First-principles data

Hg₄MgZnSe₄Te₂ [C222, No. 21] | GAM | isotropic shear modulus μ (Hill approximation) 13.78 GPa | E_VRH 36.36 GPa | frequency of the highest optical mode at Γ in the computed cell 229.0 1/cm | Poisson's ratio from the Hill-averaged bulk and shear moduli 0.320 | polycrystalline longitudinal sound velocity 2.888 km/s | transverse sound velocity v_t of the polycrystalline aggregate 1.487 km/s
HfPb₂GeO₈ [Pmmm, No. 47] | PBEsol | isotropic shear modulus μ (Hill approximation) 68.54 GPa | E_VRH 181.3 GPa | Poisson's ratio from the Hill-averaged bulk and shear moduli 0.323 | polycrystalline longitudinal sound velocity 5.479 km/s | transverse sound velocity v_t of the polycrystalline aggregate 2.803 km/s | Θ_D (elastic) 401.9 K
HfTiMoZn [P4mm, No. 99] | PET-OMat-S (machine-learned potential) | isotropic shear modulus μ (Hill approximation) 33.37 GPa | E_VRH 91.54 GPa | elastic stiffness coefficient c11 183.2 GPa | elastic stiffness coefficient c12 104.4 GPa | elastic stiffness coefficient c13 90.49 GPa | elastic stiffness coefficient c33 144.3 GPa
ordered Ta₀.₅Nb₀.₅Ni₂Al₃ [I4/mmm, No. 139] | PET-OMat-S (machine-learned potential) | isotropic shear modulus μ (Hill approximation) 78.24 GPa | E_VRH 201.3 GPa | elastic stiffness coefficient c11 256.0 GPa | elastic stiffness coefficient c12 86.38 GPa | elastic stiffness coefficient c13 133.4 GPa | elastic stiffness coefficient c33 195.8 GPa
Ni₂PdGe [P4/mmm, No. 123] | MACE-MPA-0 (machine-learned potential) | isotropic shear modulus μ (Hill approximation) 77.34 GPa | E_VRH 203.4 GPa | elastic stiffness coefficient c11 256.0 GPa | elastic stiffness coefficient c12 145.9 GPa | elastic stiffness coefficient c13 143.6 GPa | elastic stiffness coefficient c33 271.0 GPa
ordered Ga₀.₄Al₀.₆P₀.₄Sb₀.₆ [R3m, No. 160] | PET-MAD-S 1.6 (machine-learned potential) | isotropic shear modulus μ (Hill approximation) 33.89 GPa | E_VRH 85.69 GPa | elastic stiffness coefficient c11 108.9 GPa | elastic stiffness coefficient c12 37.33 GPa | elastic stiffness coefficient c13 31.63 GPa | elastic stiffness coefficient c33 127.2 GPa
LaPtGe₂Si [I4mm, No. 107] | SevenNet-l3i5 (machine-learned potential) | isotropic shear modulus μ (Hill approximation) 22.98 GPa | E_VRH 64.01 GPa | elastic stiffness coefficient c11 128.9 GPa | elastic stiffness coefficient c12 88.49 GPa | elastic stiffness coefficient c13 83.78 GPa | elastic stiffness coefficient c33 124.3 GPa
Zn2AlNO2 [Cmc21] | PET-OMat-S (machine-learned potential) | isotropic shear modulus μ (Hill approximation) 61.31 GPa | E_VRH 161.0 GPa | Poisson's ratio from the Hill-averaged bulk and shear moduli 0.313 | polycrystalline longitudinal sound velocity 6.843 km/s | transverse sound velocity v_t of the polycrystalline aggregate 3.570 km/s | Θ_D (elastic) 523.5 K
SnSi7C2Ge6 [Imm2] | MACE-MPA-0 (machine-learned potential) | isotropic shear modulus μ (Hill approximation) 27.45 GPa | E_VRH 72.69 GPa | Poisson's ratio from the Hill-averaged bulk and shear moduli 0.324 | H_V (empirical estimate) 4.145 GPa | polycrystalline longitudinal sound velocity 5.028 km/s | transverse sound velocity v_t of the polycrystalline aggregate 2.565 km/s
ZrAl2Si [I4/mmm] | PET-OMAD-S (machine-learned potential) | isotropic shear modulus μ (Hill approximation) 76.26 GPa | E_VRH 185.1 GPa | elastic stiffness coefficient c11 208.3 GPa | elastic stiffness coefficient c12 111.8 GPa | elastic stiffness coefficient c13 29.71 GPa | elastic stiffness coefficient c33 218.8 GPa
Fe₄AsP₃Te₄ [P1, No. 1] | MACE-MPA-0 (machine-learned potential) | isotropic shear modulus μ (Hill approximation) 74.86 GPa | E_VRH 163.7 GPa | frequency of the highest optical mode at Γ in the computed cell 315.0 1/cm | energy relative to the composition-weighted average of FePTe and FeAsTe in their P21/c forms 2.817 meV per atom | Poisson's ratio from the Hill-averaged bulk and shear moduli 0.093 | polycrystalline longitudinal sound velocity 4.719 km/s
Ba2Pb2As2O [I4/mmm] | MACE-MPA-0 (machine-learned potential) | isotropic shear modulus μ (Hill approximation) 20.87 GPa | E_VRH 53.23 GPa | elastic stiffness coefficient c11 75.72 GPa | elastic stiffness coefficient c12 28.44 GPa | elastic stiffness coefficient c13 20.45 GPa | elastic stiffness coefficient c33 67.09 GPa
Al₄PNSb₂ [Amm2, No. 38] | PET-OMat-S (machine-learned potential) | isotropic shear modulus μ (Hill approximation) 30.18 GPa | E_VRH 78.69 GPa | Poisson's ratio from the Hill-averaged bulk and shear moduli 0.304 | polycrystalline longitudinal sound velocity 5.304 km/s | transverse sound velocity v_t of the polycrystalline aggregate 2.817 km/s | Θ_D (elastic) 336.3 K
ordered Al₁.₅Ga₀.₅S₂Te [Cm, No. 8] | PBEsol | isotropic shear modulus μ (Hill approximation) 19.94 GPa | E_VRH 48.26 GPa | frequency of the highest optical mode at Γ in the computed cell 461.2 1/cm | energy relative to the composition-weighted average of Ga₂S₂Te and Al₂S₂Te in their I41md forms 0.453 meV per atom | Poisson's ratio from the Hill-averaged bulk and shear moduli 0.210 | polycrystalline longitudinal sound velocity 3.909 km/s
Pd₂PtSn₄ [C2/m, No. 12] | MACE-MPA-0 (machine-learned potential) | isotropic shear modulus μ (Hill approximation) 29.52 GPa | E_VRH 80.09 GPa | frequency of the highest optical mode at Γ in the computed cell 179.2 1/cm | energy relative to the composition-weighted average of Pd₃Sn₄ and Pt₃Sn₄ in their C2/m forms -16.11 meV per atom | Poisson's ratio from the Hill-averaged bulk and shear moduli 0.357 | polycrystalline longitudinal sound velocity 3.665 km/s
AlB₂P₂Sb [P3m1, No. 156] | PBEsol | isotropic shear modulus μ (Hill approximation) 74.02 GPa | E_VRH 180.5 GPa | elastic stiffness coefficient c11 206.7 GPa | elastic stiffness coefficient c12 52.38 GPa | elastic stiffness coefficient c13 47.56 GPa